At the r²SCAN level, rhombohedral AgSbTe₂ shows a density of states within about 0.2 eV of the Fermi level of 0.192 states/eV per atom and a mean Fermi velocity of 5.943 10⁵ m/s. At the rSCAN level, a Ga₃AlAs₃Sb(010) slab [Cm] (8.2 Å thin film) shows an electron affinity of 4.09 eV. At the MS2 level, the Cl_O defect (site 4 of 4) in Na₂HPO₄ [P2₁] (site fraction 1/16) (remark: doubtful: it includes the strain energy of another functional's geometry) shows a substitution energy of 4.15 eV. At the optB86b-vdW level, a sheet of 2H-WTe2 [P63/mmc] (1 layer) shows a cleavage energy of 0.41 J/m2.